Computed values

formula, theory, change in volume relative to the undoped structure [Å3], energy remaining after the dopant is removed [eV], unsigned residual change in volume following dopant removal [Å3]
"boron dopant replacing silicon at site 1 of atomic plane 2 (coordinated by 4 Si) at the interface between silicon and amorphous Y₀.₃₃Si₀.₆₇, sample 4", r2SCAN, -11.7, -0.00011, 0.013
"substitutional Se on Si site 1 (3 Ge and 1 Si neighbors) in layer 3 of the a-Ti₀.₃₃(Si,Ge)0.67/Si₀.₅Ge₀.₅ interface (sample 4)", r2SCAN, 5.57, 0.0016, 0.19
"amorphous Ti₀.₃₃(Si,Ge)0.67 contact to Si₀.₅Ge₀.₅ with Ge replaced by As at film site 5 (neighbouring atoms 3 Ti, 2 Ge and 1 Si, sample 4)", r2SCAN, -0.636, 0.00089, 0.35
"boron dopant replacing silicon at site 2 of atomic plane 4 (coordinated by 4 Si) at the interface between silicon and amorphous Hf₀.₅₀Si₀.₅₀, sample 1", r2SCAN, -10.7, 0.00070, 0.19
"As for Si in plane 2 (site 4, with 1 Ni, 2 Ge and 2 Si as neighbours) at a contact of amorphous Ni0.50(Si,Ge)0.50 on Si0.5Ge0.5, sample 4", r2SCAN, 3.82, 0.0013, 0.22
"substitutional Sn on Si site 1 (2 Ge and 2 Si neighbors) in layer 1 of the a-Ti₀.₃₃(Si,Ge)0.67/Si₀.₅Ge₀.₅ interface (sample 2)", r2SCAN, 7.57, 0.00084, 0.16
"P-doped a-Ni₀.₅₀Si₀.₅₀/Si contact (sample 3, dopant on Si site 1 in the film, coordination 1 Ni + 3 Si)", r2SCAN, 0.730, 0.0013, 0.34
"phosphorus dopant replacing silicon at site 1 of atomic plane 5 (coordinated by 4 Si) at the interface between silicon and amorphous Ti₀.₅₀Si₀.₅₀, sample 17", r2SCAN, -1.19, -3e-05, 0.076
"boron dopant replacing silicon at site 1 of atomic plane 4 (coordinated by 4 Si) at the interface between silicon and amorphous Ti₀.₅₀Si₀.₅₀, sample 26", r2SCAN, -11.7, 0.0025, 0.18
"P-on-Ge defect in atomic layer 1 (site 2, next to 2 Ge and 2 Si atoms) of the Si₀.₅Ge₀.₅/amorphous Ti₀.₅₀(Si,Ge)0.50 junction, sample 7", r2SCAN, -3.95, 0.00027, 0.22
"antimony dopant replacing silicon at site 1 of atomic plane 3 (coordinated by 4 Si) at the interface between silicon and amorphous Pt₀.₅₀Si₀.₅₀, sample 4", r2SCAN, 8.06, 0.0015, 0.062
"substitutional S on Si site 2 (2 Ge and 2 Si neighbors) in layer 4 of the a-Ti₀.₅₀(Si,Ge)0.50/Si₀.₅Ge₀.₅ interface (sample 13)", r2SCAN, 5.22, 0.00033, 0.016
"arsenic dopant replacing silicon at site 1 of atomic plane 3 (coordinated by 4 Si) at the interface between silicon and amorphous Ti₀.₃₃Si₀.₆₇, sample 4", r2SCAN, -0.174, -0.00010, 0.15
Ge/amorphous Ti₀.₅₀Ge₀.₅₀ interface (sample 1) with P in place of Ge at site 3 of layer 1 (neighboring atoms: 2 Ti and 3 Ge), r2SCAN, -3.06, -0.00035, 0.049
"Ga-on-Ge defect in atomic layer 4 (site 4, next to 2 Ge and 2 Si atoms) of the Si₀.₅Ge₀.₅/amorphous Ti₀.₅₀(Si,Ge)0.50 junction, sample 1", r2SCAN, -0.975, 0.00051, 0.059
"S_Si in the film at the a-Ti₀.₅₀Si₀.₅₀/Si interface (wide sample 3, site 6, coordination: 7 Ti, 2 Si)", r2SCAN, 2.87, 0.0016, 0.074